We ran rVV10 on phosphorus at the sulfur position (site 2 of 6) in monoclinic ScAs3S6 [P21/m, no. 11] (1 in 24) and found that its net magnetic moment of the simulation cell (spin only) is 1 μ_B and its maximum site-projected spin moment is 0.383 μ_B.